First-principles data

Compound, Symmetry, System, experiment, Method, Remark, Result
tetragonal intermetallic Ti₄MnIr, #123, "Ru dopant on an Ir site (RuIr), site fraction 1/4", -, r²SCAN, doubtful, net spin magnetization integrated over the cell 4.564 Bohr magnetons
orthorhombic Nb₂CN (110), #36, 12.4 Å slab, -, r²SCAN+SOC, -, E_vac − EF 2.89 eV
chalcopyrite ZnSnAs₂, -, "Ge dopant on an As site (GeAs), site fraction 1/16", "undoped ZnSnAs2 (chalcopyrite, I-42d): band gap = 0.73 eV (300 K)", HSE06, -, calculated largest gap near EF 0.453 eV; calculated occupied-unoccupied gap 0.000 eV
monoclinic calcium silver gallium nitride Ca₂AgGaN (010), #11, 7.2 Å slab, -, r²SCAN, -, E_vac − EF 2.75 eV